Crystal, Symmetry, Functional, Result, lab value
Cr4SiSe8, F-43m, HSE06, calculated energy gap 0.77 eV, -
half-Heusler yttrium platinum bismuth, -, r2SCAN+rVV10, net spin moment 0.00 μB/atom, -
scheelite-type CaMoO4, I41/a, r²SCAN, calculated Kane energy at the minimum direct band gap 0.00 eV, -
CeRuC₂, Amm2, r²SCAN, modulus of elasticity in shear 56 GPa; elastic modulus 151 GPa, -
TlAlF4, C2/c, PBE0, calculated minimum vertical gap between the valence and conduction bands 6.37 eV; ρ 6.00 g/cm³; decomposition energy ΔEd (compound minus competing phases) -12 meV/atom, TlAlF4 (phase not stated): density 6.1 g/cm³
YAs5O14, Pnma, r²SCAN, modulus of elasticity in shear 22 GPa; elastic modulus 57 GPa, -
BaBiAs₂, C2/m, r2SCAN+rVV10, net spin moment 0.00 μB/atom, -
Cu₂₃Sn₆, Fm3̄m, r²SCAN, ρ 8.82 g/cm³; decomposition energy ΔEd (compound minus competing phases) 63 meV/atom; cohesive energy (E_coh) 3.70 eV atom⁻¹; D(EF) 0.33 per eV per atom, -
CaCu3O4, Pm-3n, r2SCAN+U, formation energy -1.45 eV atom⁻¹, -
RuTaO₄, Cmmm, "Meep, on r2SCAN", extinction ratio of the wire-grid polariser at a wavelength of 248 nm 20.7 dB; optical transmission through the wire-grid polarizer (WGP) at 248 nm 53 %, -
Nb2CS MAX phase, P63/mmc, r²SCAN, ρ 6.91 g/cm³; decomposition energy ΔEd (compound minus competing phases) 17 meV/atom; cohesive energy (E_coh) 6.80 eV atom⁻¹; D(EF) 0.44 per eV per atom, -
LaTmO3, Pnma, r²SCAN, "phonon thermal conductivity κph in the direction where it is highest, from the Boltzmann equation with r2SCAN at room temperature 2.78 W/m-K", -